DFT results

We ran r2SCAN on HSE06 geometries on the vacancy–Fe complex (V_N–Fe_Ga) in GaN (gallium mononitride) (charge +3, spin 5/2, about C3v symmetry, nucleus: Ga with 4 N at 1.93 to 2.08 Å, 4.41 Å from the atom with the most spin) (remark: the isotropic part lacks core polarization; in a test radical the isotropic part was over 25% off the all-electron value) and found that its isotropic hyperfine parameter a(⁶⁹Ga) is 11.3 MHz and its dipolar hyperfine coupling T(⁶⁹Ga) (A∥ = A_iso + 2T) is 2.37 MHz.